Computed values

wurtzite ZnO (P63mc), Br on O's site, charge +1 by PBEsol (partly with r2SCAN force constants) + T-matrix (remark: not checked against measurements; the defect's scattering is probably a little low; a charged defect's resonance can depend on the cell's size) -> ν_res, lowest resonant scattering frequency of phonons, sharp or broad, from phase shifts 2.0 THz